compound	case	functional	remark	log10 of the ratio of the uptake rate on Co(0001) to that on SiO2 at 150 °C	log10 of the ratio of the uptake rate on Co(0001) to that on SiO2 at 250 °C
clean (0001) surface of cobalt in comparison with amorphous SiO2 bearing 4.1 OH per square nanometer	initial uptake of HfCl4 after the inhibitor acetylacetone (enol) (100 Pa; a layer with a one-molecule gap in each cell wherever it stays), precursor pressure of 10 Pa	transition-state theory on rev-vdW-DF2//r²SCAN+rVV10 (no better than guessing on published processes)	this method missed its lab check on sticking probabilities; first steps on ideal surfaces, not a film's selectivity; one patch of a glass that a learned potential made; the slab has a lower form; this approach missed its lab check on selectivity; uptake on Co(0001) may be too high	0.1	0.4